First-principles data

- NbSnS2 in P63/mmc, at 1.5 GPa: DFT-r2SCAN volume strain ε$_{V}$ -1.781 %
- stannite Cu$_{2}$ZnGeSe$_{4}$, +3% (001) biaxial strain, out-of-plane dimension fixed: DFT-PBEsol average nearest-neighbor distance ⟨d$_{NN}$⟩ 2.436 Å, minimum first-shell distance around Ge 2.466 Å, maximum first-shell bond length around germanium 2.466 Å